{"formula": "4H-SiC", "sg": "P6_3mc, #186", "case": "substitutional silver on the silicon site (Ag_Si), hexagonal Si site, spin moment 1 μB in charge state -2 and 0 μB in charge state -3, metastable in charge state -3", "xc": "HISS", "remark": "this method missed its lab check", "(2-/3-) charge transition level above the VBM [eV]": 2.82, "(2-/3-) charge transition level below the CBM [eV]": 0.86}
{"formula": "m-HfO2", "case": "substitutional vanadium on the hafnium site, total spin moment of 2 μB in the -1 charge state and 3 μB in the -2 charge state", "xc": "DD-r2SCAN", "(1-/2-) charge transition level above the VBM [eV]": 4.95, "(1-/2-) charge transition level below the CBM [eV]": 1.63}
{"formula": "hafnium zirconium oxide (HfZrO4)", "sg": "P-1, #2", "case": "substitutional gold on the zirconium site (Au_Zr), alloy with an ordered atomic arrangement", "xc": "r2SCAN with HSE06 band edges", "remark": "spin-orbit coupling matters here, and is left out; less sure for a partly filled d or f shell; the host's gap may be too narrow", "(1+/1-) charge transition level above the VBM [eV]": 1.48, "(1+/1-) charge transition level below the CBM [eV]": 3.90, "(1-/2-) charge transition level above the VBM [eV]": 3.29, "(1-/2-) charge transition level below the CBM [eV]": 2.08, "(2-/3-) charge transition level above the VBM [eV]": 3.77, "(2-/3-) charge transition level below the CBM [eV]": 1.61}
{"formula": "monoclinic ZrO2", "sg": "P21/c", "case": "Co on Zr's site", "xc": "G₀W₀@r2SCAN + r2SCAN relaxation energies", "remark": "less sure for a partly filled d or f shell; a charge may not be stable; the carriers may be the host's own; the host's gap may be too narrow; not converged with the cell's size; not checked against measurements", "(3+/2+) charge transition level above the VBM [eV]": 0.25}
{"formula": "h-BN", "case": "interstitial phosphorus atom (P_i)", "xc": "DD-RSH-CAM", "remark": "a lower state may be missing; this method missed its lab check", "(0/1-) charge transition level above the VBM [eV]": 3.54, "(0/1-) charge transition level below the CBM [eV]": 3.19, "(1-/2-) charge transition level above the VBM [eV]": 5.76, "(1-/2-) charge transition level below the CBM [eV]": 0.97}
{"formula": "Si-I", "case": "substitutional oxygen atom (O_Si), most favourable atomic arrangement for each defect charge", "xc": "r2SCAN meta-GGA", "(0/1-) charge transition level above the VBM [eV]": 0.64, "pressure derivative of the (0/-1) level position above the valence-band maximum [meV/GPa]": 13, "pressure coefficient of E_C − ε(0/-1) [meV/GPa]": -30, "expt.": "Si (Fd-3m): defect level above the valence band 0.41 eV (for O, acceptor, one of two levels)"}
{"formula": "indium gallium zinc oxide (InGaZnO4)", "sg": "P2/m, #10", "case": "substitutional aluminum on the gallium site adjacent to an interstitial fluorine atom (Al_Ga–F_i), cation-ordered phase, lowest-total-energy configuration at each defect charge", "xc": "DD-r2SCAN", "remark": "not checked against measurements", "(0/1-) charge transition level above the VBM [eV]": 1.56, "pressure derivative of the (0/-1) level position above the valence-band maximum [meV/GPa]": -22, "pressure coefficient of E_C − ε(0/-1) [meV/GPa]": 45}
{"formula": "alpha-quartz SiO2", "sg": "P3_221, #154", "case": "interstitial silver atom (Ag_i)", "xc": "DD-RSH-CAM", "remark": "a lower state may be missing; less sure for a partly filled d or f shell; the carriers may be the host's own; a charge may not be stable; the host's gap may be too wide; this method missed its lab check", "(2+/1+) charge transition level above the VBM [eV]": 1.87, "(2+/1+) charge transition level below the CBM [eV]": 9.06}
{"formula": "Ti_i (intralayer) in free-standing monolayer 2H-MoTe2", "xc": "r2SCAN+rVV10 with spin–orbit coupling", "remark": "such values missed their lab check", "(0/1-) charge transition level above the VBM [eV]": 1.07, "(0/1-) charge transition level below the CBM [eV]": -0.03, "position of the 0/-1 defect transition level relative to E_vac [eV]": -3.88, "(1-/2-) charge transition level above the VBM [eV]": 1.51, "(1-/2-) charge transition level below the CBM [eV]": -0.47, "position of the -1/-2 defect transition level relative to E_vac [eV]": -3.44}
{"formula": "β-Si3N4", "case": "interstitial titanium atom (Ti_i), net magnetization 2 μB (q = 0), 1 μB (q = -1), metastable geometry for q = 0", "xc": "DD-r2SCAN", "remark": "one charge is never the lowest (negative U)", "(0/1-) charge transition level above the VBM [eV]": 4.41, "(0/1-) charge transition level below the CBM [eV]": 2.54}
{"formula": "wurtzite AlN", "sg": "P6_3mc, #186", "case": "substitutional magnesium on the aluminum site adjacent to an interstitial hydrogen atom (Mg_Al–H_i), most favourable atomic arrangement for each defect charge", "xc": "DD-r2SCAN", "remark": "the pair may not be bound; not checked against measurements", "(0/2-) charge transition level above the VBM [eV]": 4.51, "pressure derivative of the (0/-2) level position above the valence-band maximum [meV/GPa]": 8, "pressure coefficient of E_C − ε(0/-2) [meV/GPa]": 35}
{"formula": "2H-MoSe2", "case": "substitutional indium on the molybdenum site (In_Mo)", "xc": "DD-RSH-CAM", "remark": "this method missed its lab check", "(0/1-) charge transition level above the VBM [eV]": 0.51, "(0/1-) charge transition level below the CBM [eV]": 0.87, "(1-/2-) charge transition level above the VBM [eV]": 1.07, "(1-/2-) charge transition level below the CBM [eV]": 0.31}
{"formula": "alpha-Al2O3", "case": "substitutional nitrogen on the oxygen site (N_O)", "xc": "r2SCAN with HSE06 band edges", "remark": "the host's gap may be too narrow; this method missed its lab check", "(1+/0) charge transition level above the VBM [eV]": 1.40, "(1+/0) charge transition level below the CBM [eV]": 6.71, "(0/1-) charge transition level above the VBM [eV]": 3.15, "(0/1-) charge transition level below the CBM [eV]": 4.96}
{"formula": "α-GaN", "case": "substitutional fluorine on the nitrogen site adjacent to a gallium-site vacancy (F_N–V_Ga), total spin moment of 2 μB in the +1 charge state and 1 μB in the 0 charge state", "xc": "HSE06 hybrid DFT", "remark": "the spin is unsure", "(1+/0) charge transition level above the VBM [eV]": 1.11, "(1+/0) charge transition level below the CBM [eV]": 2.10}
{"formula": "beta-Ga2O3", "sg": "C2/m", "case": "C on O's site next to F on O's site, in its lowest form at each charge", "xc": "DD-r2SCAN", "remark": "its two charges lie on unlike sites or axes; not checked against measurements", "(1+/1-) charge transition level above the VBM [eV]": 3.88, "pressure derivative of the (+1/-1) level position above the valence-band maximum [meV/GPa]": 15, "pressure coefficient of E_C − ε(+1/-1) [meV/GPa]": 30}
{"formula": "cubic SrTiO3", "sg": "Pm-3m, #221", "case": "substitutional nickel on the strontium site (Ni_Sr)", "xc": "HSE06 hybrid DFT", "remark": "less sure for a partly filled d or f shell; the host's gap is unsure; this method missed its lab check", "(1+/0) charge transition level above the VBM [eV]": 1.05, "(1+/0) charge transition level below the CBM [eV]": 2.28, "(0/1-) charge transition level above the VBM [eV]": 2.95, "(0/1-) charge transition level below the CBM [eV]": 0.38}
{"formula": "2H-WSe2", "sg": "P63/mmc", "case": "C on W's site", "xc": "HSE06 hybrid DFT", "(0/1-) charge transition level above the VBM [eV]": 0.64, "(0/1-) charge transition level below the CBM [eV]": 0.88}
{"formula": "interstitial Ru in organosilicate glass (SiCOH) with CH2 making up a quarter of the inter-silicon bridges", "case": "ground-state site in each structural model, averaged over models", "xc": "r2SCAN meta-GGA", "remark": "not checked against measurements; the glass is a bond-switching model", "(2+/1+) charge transition level above the VBM [eV]": 0.31, "(1+/0) charge transition level above the VBM [eV]": 2.00, "(0/1-) charge transition level above the VBM [eV]": 3.91}
{"formula": "substitutional CO at the Se site in a freestanding InSe monolayer", "xc": "rev-vdW-DF2", "remark": "the same atoms are lower as another defect; such values missed their lab check", "(1-/2-) charge transition level above the VBM [eV]": 2.15, "(1-/2-) charge transition level below the CBM [eV]": -0.69, "position of the -1/-2 defect transition level relative to E_vac [eV]": -4.01}
{"formula": "indium aluminum arsenide (In3AlAs4)", "sg": "P-43m, #215", "case": "substitutional antimony on the indium site (Sb_In), alloy with an ordered atomic arrangement", "xc": "r2SCAN+rVV10 with HSE06 band edges", "remark": "spin-orbit coupling matters here, and is left out", "(2+/1+) charge transition level above the VBM [eV]": 0.61, "(2+/1+) charge transition level below the CBM [eV]": 0.43, "(1+/0) charge transition level above the VBM [eV]": 1.00, "(1+/0) charge transition level below the CBM [eV]": 0.04}
{"formula": "zinc-blende AlAs", "case": "substitutional antimony on the aluminum site (Sb_Al)", "xc": "G₀W₀@r2SCAN + r2SCAN relaxation energies", "remark": "not converged with the cell's size; not checked against measurements", "(2+/1+) charge transition level above the VBM [eV]": 1.05, "(1+/0) charge transition level above the VBM [eV]": 1.56}
{"formula": "a vacancy of Ga in free-standing monolayer GaSe", "xc": "dielectric-dependent range-separated hybrid r2SCAN", "remark": "such values missed their lab check", "(1+/0) charge transition level above the VBM [eV]": 1.03, "(1+/0) charge transition level below the CBM [eV]": 2.70, "position of the +1/0 defect transition level relative to E_vac [eV]": -5.76, "(0/1-) charge transition level above the VBM [eV]": 1.19, "(0/1-) charge transition level below the CBM [eV]": 2.55, "position of the 0/-1 defect transition level relative to E_vac [eV]": -5.60}
{"formula": "MgAl2O4 spinel", "sg": "Fd-3m", "case": "Co on Mg's site", "xc": "r2SCAN with HSE06 band edges", "remark": "less sure for a partly filled d or f shell; the host's gap may be too narrow; this method missed its lab check", "(2+/1+) charge transition level above the VBM [eV]": 0.97, "(2+/1+) charge transition level below the CBM [eV]": 6.21, "(1+/0) charge transition level above the VBM [eV]": 2.33, "(1+/0) charge transition level below the CBM [eV]": 4.86, "(0/1-) charge transition level above the VBM [eV]": 6.47, "(0/1-) charge transition level below the CBM [eV]": 0.72}
{"formula": "2H-MoS2", "sg": "P6_3/mmc, #194", "case": "substitutional lanthanum on the molybdenum site (La_Mo)", "xc": "G₀W₀@r2SCAN + r2SCAN+rVV10 relaxation energies", "remark": "not converged with the cell's size; less sure for a partly filled d or f shell; a charge may not be stable; not checked against measurements", "(2-/3-) charge transition level above the VBM [eV]": 1.40}